At the transition-state theory on rev-vdW-DF2//r²SCAN+rVV10 level, the etch step (*Si)(*SiH)2Si(OCH3) + HCl(g) → (*Si)(*SiH)SiCl(OCH3) + *SiH2 (HCl breaking the Si-Si chain bond) on (110) surface of silicon with every outermost atom terminated by a single hydrogen atom (A_cell = 1.25 nm²) (remark: r2SCAN+rVV10 missed its lab check on barriers) shows a decadic logarithm of the barrier-crossing frequency per vacant site in s⁻¹ from the gas at 1 Torr and 25 °C of -17.8, a decadic logarithm of the barrier-crossing frequency per vacant site in s⁻¹ from the gas at 1 Torr and 250 °C of -8.9, a decadic logarithm of the barrier-crossing frequency per vacant site in s⁻¹ from the gas at 1 Torr and 600 °C of -4.0, a log10 of the rate constant in s⁻¹ for reaction from the adsorbed state at 25 °C of -11.3 and a log10 of the rate constant in s⁻¹ for reaction from the adsorbed state at 250 °C of -1.1.
According to transition-state theory on rev-vdW-DF2//r²SCAN+rVV10, the reaction O-AlMeCl* + H2O2 → O-AlCl(OOH)* + CH4 (co-reactant's ligand exchange; following O-H* + AlMe2Cl → O-AlMeCl* + CH4; the grafted Al is bonded to one O and one OH of the surface) on SiO2(101) (α-cristobalite, 4.9 single silanols/nm²) (A_cell = 1.63 nm²) (remark: r2SCAN+rVV10 missed its lab check on barriers) has a log10 of the number of barrier crossings per second per free site from the gas at 1 Torr and 100 °C of -0.9, a log10 of the number of barrier crossings per second per free site from the gas at 1 Torr and 200 °C of -0.6, a log10 of the number of barrier crossings per second per free site from the gas at 1 Torr and 300 °C of -0.4, a log10 of the number of barrier crossings per second per free site from the gas at 1 Torr and 400 °C of -0.2, a log10 of the rate constant (s⁻¹) for reaction from the adsorbed state at 100 °C of 0.1 and a log10 of the rate constant (s⁻¹) for reaction from the adsorbed state at 200 °C of 2.6.
At the transition-state theory on r²SCAN+rVV10 level, the reaction O-InMe2* + O3 → O-InMe(CH2-OOOH)* (oxidant's insertion; following O-H* + InMe3 → O-InMe2* + CH4; the grafted In is bonded to one O and one OH of the surface) on hydroxylated bixbyite In2O3(111) with 3.4 bridging OH/nm² (in-plane supercell area 1.78 nm²) (remark: not checked against measurements; a higher saddle may lie on the way; a lower path may exist; one determinant describes ozone poorly) shows a log10 of the number of barrier crossings per second per free site from the gas at 1 Torr, 100 °C of 2.1, a log10 of the number of barrier crossings per second per free site from the gas at 1 Torr, 200 °C of 1.9, a log10 of the number of barrier crossings per second per free site from the gas at 1 Torr, 300 °C of 1.9, a log10 of the number of barrier crossings per second per free site from the gas at 1 Torr, 400 °C of 1.9, a log10 of the rate constant in s⁻¹ from the adsorbed state at 100 °C of 3.6 and a log10 of the rate constant in s⁻¹ from the adsorbed state at 200 °C of 5.7.
At the transition-state theory on HSE06-D3(BJ)//r²SCAN+rVV10 level, the reaction Si3H8(g) + H* → Si2H5* + SiH4(g) (exchange with a surface group; the molecule's Si atom gives one of its own H atoms to the leaving group, and takes the surface's) at a surface Ge atom on (2×1) phase of H-covered Ge(001) (in-plane supercell area 2.56 nm²) (remark: not checked against measurements) shows a log10 of the number of barrier crossings per second per free site from the gas at 1 Torr, 300 °C of -9.1, a log10 of the number of barrier crossings per second per free site from the gas at 1 Torr, 400 °C of -7.5, a log10 of the number of barrier crossings per second per free site from the gas at 1 Torr, 500 °C of -6.3, a log10 of the rate constant in s⁻¹ from the adsorbed state at 300 °C of -2.8, a log10 of the rate constant in s⁻¹ from the adsorbed state at 400 °C of -0.4 and a log10 of the rate constant in s⁻¹ from the adsorbed state at 500 °C of 1.4.
According to transition-state theory on r²SCAN+rVV10, the ligand transfer F* + HBr → Br* + HF, which hands Br to a top Si atom (originally bonded to 3 N and 1 F) on β-Si3N4(0001) with F and NH coverages of 6.0 and 6.0 nm⁻², respectively (1.50 nm² slab cell) (remark: this method missed its lab check on barriers) has a common logarithm of the reaction frequency per free site in s⁻¹ at 150 °C, gas supplied at 1 Torr of -20.4, a common logarithm of the reaction frequency per free site in s⁻¹ at 250 °C, gas supplied at 1 Torr of -16.1, a common logarithm of the reaction frequency per free site in s⁻¹ at 350 °C, gas supplied at 1 Torr of -13.1, a log10 of the rate constant (s⁻¹) from the adsorbed state at 150 °C of -13.8, a log10 of the rate constant (s⁻¹) from the adsorbed state at 250 °C of -9.0 and a log10 of the rate constant (s⁻¹) from the adsorbed state at 350 °C of -5.7.
At the transition-state theory on HSE06-D3(BJ)//r²SCAN+rVV10 level, the ligand transfer F* + SiCl3(CH3) → Cl* + SiFCl2(CH3), which hands Cl to a top Hf atom (originally bonded to 5 F and 1 O) on amorphous HfO2 with 6.7 F per nm² (1.19 nm² cell) (remark: r2SCAN+rVV10 missed its lab check on barriers; one patch of a glass that a learned potential made; the barrier may be largely the molecule's release from another site; the surface is metastable, as it has a lower form) shows a common logarithm of the reaction frequency per free site in s⁻¹ at 150 °C, gas supplied at 1 Torr of -1.7, a common logarithm of the reaction frequency per free site in s⁻¹ at 250 °C, gas supplied at 1 Torr of -1.4, a common logarithm of the reaction frequency per free site in s⁻¹ at 350 °C, gas supplied at 1 Torr of -1.1, a log10 of the rate constant (s⁻¹) from the adsorbed state at 150 °C of 1.0, a log10 of the rate constant (s⁻¹) from the adsorbed state at 250 °C of 3.1 and a log10 of the rate constant (s⁻¹) from the adsorbed state at 350 °C of 4.5.
According to transition-state theory on ωB97M-V//r²SCAN+rVV10, the reaction AsH3(g) + CH3* → AsH2* + CH4(g) (exchange with a surface group; the molecule's H atom bonds to the surface group's C atom, and the rest of the molecule stays on the surface) at a surface In atom on otherwise clean InSb(110) surface (neighbouring Sb site occupied by H, cell area 1.80 nm²) (remark: not checked against measurements) has a log10 of the number of barrier crossings per second per free site from the gas at 1 Torr, 300 °C of -4.1, a log10 of the number of barrier crossings per second per free site from the gas at 1 Torr, 400 °C of -3.2, a log10 of the number of barrier crossings per second per free site from the gas at 1 Torr, 500 °C of -2.5, a log10 of the rate constant in s⁻¹ from the adsorbed state at 300 °C of 1.0, a log10 of the rate constant in s⁻¹ from the adsorbed state at 400 °C of 2.5 and a log10 of the rate constant in s⁻¹ from the adsorbed state at 500 °C of 3.7.
At the transition-state theory on r²SCAN+rVV10 level, the etch step (*C)3Si• + HCl(g) → (*C)3SiCl + H(g) (the dangling bond taking Cl from HCl) on H/4H-SiC(0001) at a coverage of one H on every surface Si site (A_cell = 0.98 nm²) (remark: this method missed its lab check on barriers; on the hexagonally stacked one of this polytype's two terraces; semilocal DFT tends to lower or remove radicals' barriers) shows a decadic logarithm of the barrier-crossing frequency per vacant site in s⁻¹ from the gas at 1 Torr and 25 °C of 0.9, a decadic logarithm of the barrier-crossing frequency per vacant site in s⁻¹ from the gas at 1 Torr and 250 °C of 1.9, a decadic logarithm of the barrier-crossing frequency per vacant site in s⁻¹ from the gas at 1 Torr and 600 °C of 2.6 and a log10 of the rate constant in s⁻¹ for reaction from the adsorbed state at 25 °C of 7.7.
According to transition-state theory on rev-vdW-DF2//r²SCAN+rVV10, the reaction O-BCl2* + H2O → O-BCl(OH)* + HCl (co-reactant's ligand exchange; following O-H* + BCl3 → O-BCl2* + HCl; the grafted B is bonded to one O of the surface) on hydroxylated α-Al2O3(0001) slab carrying 15.3 bridging OH groups per square nanometre (A_cell = 1.37 nm²) (remark: r2SCAN+rVV10 missed its lab check on barriers; a lower path may exist) has a log10 of the number of barrier crossings per second per free site from the gas at 1 Torr and 100 °C of 3.8, a log10 of the number of barrier crossings per second per free site from the gas at 1 Torr and 200 °C of 3.2, a log10 of the number of barrier crossings per second per free site from the gas at 1 Torr and 300 °C of 2.8, a log10 of the number of barrier crossings per second per free site from the gas at 1 Torr and 400 °C of 2.5, a log10 of the rate constant (s⁻¹) for reaction from the adsorbed state at 100 °C of 6.1 and a log10 of the rate constant (s⁻¹) for reaction from the adsorbed state at 200 °C of 7.1.
According to transition-state theory on rev-vdW-DF2//r²SCAN+rVV10, the reaction SnH4(g) + H* → SnH3* + H2(g) (exchange with a surface group; the two bonds swap partners) at a surface Sn atom next to Ge on (2×1) phase of H-covered Ge(001) (in-plane supercell area 2.56 nm²) (remark: not checked against measurements) has a log10 of the number of barrier crossings per second per free site from the gas at 1 Torr, 300 °C of -5.0, a log10 of the number of barrier crossings per second per free site from the gas at 1 Torr, 400 °C of -3.8, a log10 of the number of barrier crossings per second per free site from the gas at 1 Torr, 500 °C of -2.9, a log10 of the rate constant in s⁻¹ from the adsorbed state at 300 °C of 3.2 and a log10 of the rate constant in s⁻¹ from the adsorbed state at 400 °C of 4.5.
According to transition-state theory on RPBE//r²SCAN+rVV10, the reaction O-Sn(OMe)3* + H2O → O-Sn(OH)(OMe)2* + MeOH (co-reactant's ligand exchange; following O-H* + Sn(OMe)4 → O-Sn(OMe)3* + MeOH; the grafted Sn is bonded to one O and one OH of the surface) on hydroxylated rutile SnO2(110), with 4.7 terminal OH and 4.7 bridging OH per nm² (A_cell = 1.29 nm²) (remark: r2SCAN+rVV10 missed its lab check on barriers; a barrierless path may exist; a lower path may exist; sensitive to the slab's thickness; the starting surface has a lower form) has a log10 of the number of barrier crossings per second per free site from the gas at 1 Torr and 200 °C of -0.4, a log10 of the number of barrier crossings per second per free site from the gas at 1 Torr and 300 °C of 0.0, a log10 of the number of barrier crossings per second per free site from the gas at 1 Torr and 400 °C of 0.3, a log10 of the rate constant (s⁻¹) for reaction from the adsorbed state at 100 °C of 7.6, a log10 of the rate constant (s⁻¹) for reaction from the adsorbed state at 200 °C of 8.7 and a log10 of the rate constant (s⁻¹) for reaction from the adsorbed state at 300 °C of 9.5.
According to transition-state theory on HSE06-D3(BJ)//r²SCAN+rVV10 with a ωB97M-V cluster correction, the etch step (*Ge)(*Si)(*SiH)GeH + HF(g) → (*Si)(*SiH)GeHF + *GeH (HF breaking the Ge-Ge back bond) on Si0.5Ge0.5(100)-(2×1):H (one H per dimer atom) (Ge with H at 1.54 Å, Si at 2.40 and 2.46 Å and Ge at 2.44 Å in the initial state, 2.44 Å bond ruptured, 1.22 nm² per cell) (remark: r2SCAN+rVV10 missed its lab check on barriers; one random arrangement of the alloy) has a decadic logarithm of the barrier-crossing frequency per vacant site in s⁻¹ from the gas at 1 Torr and 25 °C of -25.3, a decadic logarithm of the barrier-crossing frequency per vacant site in s⁻¹ from the gas at 1 Torr and 250 °C of -13.1, a decadic logarithm of the barrier-crossing frequency per vacant site in s⁻¹ from the gas at 1 Torr and 600 °C of -6.5, a log10 of the rate constant in s⁻¹ for reaction from the adsorbed state at 25 °C of -19.1 and a log10 of the rate constant in s⁻¹ for reaction from the adsorbed state at 250 °C of -5.8.